First-principles data

amorphous SiO2 with 4.1 OH per nm², reaction [C2H3O2]* + HfCpCl3 → Cl* + [C2H3O2]Hf(C5H5)Cl2 (HfCpCl3 = trichloro(cyclopentadienyl)hafnium) at a full inhibitor layer of acetic acid (bound by AcOH + OH* → C2H3O2* + H2O; 3.4 per nm²), less one molecule per cell,, 1.45 nm² cell / optB88-vdW//r²SCAN+rVV10 (remark: not checked against measurements; an unconfirmed saddle; one patch of a glass that a learned potential made; the slab has a lower form) / ΔE‡ relative to the separated reactants: -0.03 eV / transition-state energy relative to the adsorbed state: 0.99 eV